Simulation summary

crystal; symmetry; case; method; remark; work function [eV]; lab value
Pt2Si3(0001) slab; P6_3/mmc, #194; d_slab = 12.1 Å; DFT (PBEsol); -; 4.3; -
D023-ZrGa3(100) slab; I4/mmm, #139; d_slab = 6.0 Å; DFT (PBE); -; 4.2; -
TaNbC2; P-6m2; (11-20) surface, 3.7 Å film; DFT (PBEsol); -; 4.1; -
rocksalt zirconium nitride(110) slab; Fm-3m, #225; d_slab = 8.0 Å; WC; -; 2.8; ZrN (Fm-3m): work function 3.9 eV
ScGe (scandium monogermanide); Cmcm, #63; (010) face, d_slab = 10.0 Å; DFT-LDA; -; 2.7; -
LiAl (lithium aluminide); -; film with its surfaces parallel to the (110) planes, t ≈ 11 Å, outermost Li atoms replaced with Zn; DFT (PBEsol); -; 4.3; -
Sn3S2Te4; -; nanosheet; DFT (PBEsol); doubtful; 5.2; -
NbW2(100) slab; I4/mmm, #139; d_slab = 4.8 Å; DFT (PBE); -; 3.8; -